1. periclase (MgO), substitutional N on the O site next to a vacant Mg site, charge q = +1, electron spin 1, symmetry ≈ Cs: r²SCAN on HSE06 geometries net unpaired spin on all magnesium atoms combined 0.07 electrons, net unpaired spin on all nitrogen atoms combined 1.37 electrons, net unpaired spin on all oxygen atoms combined 0.56 electrons